First-principles data

## one N atom replacing one O atom in a-InGaZnO4 at a reduced density of 5.53 g/cm³, charge 0, with N bonded to Ga at 1.92 Å, Ga at 1.93 Å, Zn at 2.01 Å, In at 2.60 Å
r²SCAN results
remark: a learned potential made the glass
QTAIM charge of that N atom: -1.20 e